DFT results

compound & symmetry & functional & result \\
\hline
Al$_6$HfSc & P4/mmm, #123 & DFT-r2SCAN & elastic constant C$_{11}$ 201 GPa; elastic constant C$_{12}$ 54.6 GPa; elastic constant C$_{13}$ 54.9 GPa; elastic constant C$_{33}$ 200 GPa; elastic constant C$_{44}$ 77.4 GPa; elastic constant C$_{66}$ 78.0 GPa \\
As$_2$Cs$_2$NaTl & Ibam, #72 & r²SCAN+rVV10 & principal EFG component V$_{zz}$ at the Cs site -4.12 ×10²¹ V/m²; η$_Q$(Cs) 0.23; unsigned quadrupole coupling constant (QCC) of Cs 0.342 MHz; position of the highest-frequency peak in the cesium NQR spectrum 0.073 MHz; principal EFG component V$_{zz}$ at the Na site 0.80 ×10²¹ V/m²; η$_Q$(Na) 0.20 \\
Ca$_2$GeZn$_3$ & Fmmm, #69 & DFT-r2SCAN & E$_f$ -0.4 eV/atom \\
GeHfZn & P4/nmm, #129 & DFT-r2SCAN & ρ × λ (worst axis) 24.6 ×10⁻¹⁶ Ω m² \\
AlInY$_2$Zn & P2$_1$/m, #11 & DFT-r2SCAN & atomic volume 24 Å³/atom \\
Zr2MnFe3 & R-3m & DFT-r2SCAN & C$_{abs}$/V of a small sphere in water (400–700 nm) 13 μm²/μm³; C$_{abs}$/V of a small sphere in water (700–1350 nm) 3.6 μm²/μm³ \\
Ag3PO4 & Pmn21 & DFT-r2SCAN & electron density-of-states effective mass 0.48 m_e; conduction-band effective DOS at 300 K 8.3e+18 cm⁻³; energy of the next conduction band above the lowest one 2.49 eV; effective mass (holes) 2.6 m_e; hole DOS mass m$_{dh}$ 8.4 m_e; effective density of states in the valence band at 300 K 6.1e+20 cm⁻³ \\
AmBr$_3$K & Cmcm, #63 & r²SCAN+rVV10 & magnetic moment at the Am site 6.61 μB \\